Computed values

formula; case; theory; remark; infrared intensity per cell for polarization perpendicular to the surface [km/mol]
hydroxylated α-cristobalite SiO2(101) (single silanols, 4.9 OH/nm²); "band of the O-H stretch of OH bonded to Si (mixed with the O-H stretch of OH bonded to B and Hf; 2 modes per cell) at the reacting site after the step B-O-H* + HfCl4 → B-O-HfCl3* + HCl (earlier: BCl3 binds at O-H and loses Cl as HCl, then H2O replaces the grafted group's Cl with OH, releasing HCl (twice)), cell area 1.6 nm²"; rev-vdW-DF2; "not checked against measurements; the product may have lower forms"; 24